First-principles data

BaPbO₃ (space group Imma, #74), +0.8% (001) biaxial strain; HSE06@PBE (remark: doubtful: the step to a band edge, which was taken from another method's bands, may not hold here); calculated band gap: 0.36 eV